Computed values

| compound | symmetry | system | functional | remark | surface formation energy [J/m^2] |
|---|---|---|---|---|---|
| Nb3P | P42/n | (100) surface | r²SCAN | - | 2.5 |
| (20-21) hexagonal Zr₂Ni₃Si surface | P6₃/mmc | no spin | GGA-PBEsol | - | 2.3 |
| (100) rhombohedral CaNbF₆ surface | R-3m | - | r²SCAN | - | 0.3 |
| Cs2NaMoCl6 double perovskite | Fm-3m | (111) surface | r²SCAN+U+rVV10 | may be polar | 0.5 |
| (001) monoclinic Hf₂Nb₂C₃ surface | C2/m | - | GGA-PBEsol | - | 2.5 |
| (22-1) monoclinic GaB₁₅As₈P₈ surface | C2 | - | r²SCAN | may be polar | 1.6 |
| Bi16Sc15ZrS48 | R3 | (100) surface | r²SCAN | - | 0.7 |
| (02-21) rhombohedral PrMg₂Ni₈Pd surface | R-3m | - | r²SCAN | - | 1.7 |
| (10-2) monoclinic Pd₅Se₄ surface | P2₁/c | - | RPBE | - | 0.3 |
| (210) orthorhombic CuGa surface | Pnma | - | RPBE | - | 0.6 |
| (210) orthorhombic ZnGeN₂ surface | - | - | r²SCAN+rVV10 | may be polar | 2.2 |
| (118) tetragonal NdGaSb₂ surface | I-42d | - | r²SCAN+rVV10 | - | 0.9 |
| (100) orthorhombic Rh₁₆W₇TeO₄₈ surface | Fmmm | - | r²SCAN | - | 1.4 |
| Sr8RhZr7O24 | P-1 | (20-1) surface | r²SCAN | - | 1.2 |
| (211) rocksalt PbPo surface | - | - | r²SCAN+rVV10 | - | 0.5 |
| (001) double perovskite Sr₂NiMoO₆ surface | I4/m | - | r²SCAN+U+rVV10 | - | 1.4 |
| (001) monoclinic Li₃Cu₂O₄ surface | C2/m | - | r²SCAN | - | 0.5 |
| (11-23) hexagonal ZrPdZn surface | P6₃/mmc | - | r²SCAN | - | 1.7 |
| (101) orthorhombic Mo₂Ni₆P₃ surface | Pmmn | no spin | r²SCAN | - | 1.9 |
| (001) tetragonal Cd₅TeS₄ surface | I-4m2 | - | r²SCAN | - | 0.5 |
| (0001) rhombohedral Pb₆InTe₈ surface | R-3 | - | r²SCAN+rVV10 | - | 0.2 |
| (001) orthorhombic Sr₄GaSb surface | Pmn2₁ | - | r²SCAN+rVV10 | - | 0.6 |
| (30-1) monoclinic Lu₁₁HfSb₃SiO₂₈ surface | C2/m | - | r²SCAN | - | 1.1 |
| (331) cubic HoZr₃Ir₂ surface | Fd-3m | - | r²SCAN | - | 1.6 |
| (001) orthorhombic YMg₁₀Ag₂ surface | Fmmm | - | r²SCAN | - | 0.9 |
| (001) tetragonal Fe₆AlSn surface | P4/mmm | - | r²SCAN | - | 1.6 |
| (11-28) hexagonal Sr₃SbBO₃ surface | P6₃/mmc | - | r²SCAN | - | 0.8 |
| (041) orthorhombic CsSmZnTe₃ surface | Cmcm | - | r²SCAN+rVV10 | - | 0.4 |
| ZnHfO3 | R-3c | (10-14) surface | r²SCAN | - | 1.4 |
| (20-1) monoclinic Ni₅Cu₆ surface | C2/m | - | r²SCAN | - | 2.0 |
| (105) orthorhombic La₅Sb₄Te surface | Immm | - | r²SCAN | - | 0.5 |
| MgCd2TeSe2 | Cmc21 | (100) surface | r²SCAN+rVV10 | - | 0.4 |